Simulation summary

| formula | space group | case | functional | result |
|---|---|---|---|---|
| yttrium platinum telluride (Y2PtTe) | R-3m | (11-20) slab, d_slab = 8.2 Å | GGA-PBEsol | vacuum work function 3.54 eV |
| Mg2Al2S3Te2 | P-3m1 | two-dimensional (2D) nanosheet, layer count 1 | rev-vdW-DF2 | E_vac − E_VBM 5.45 eV |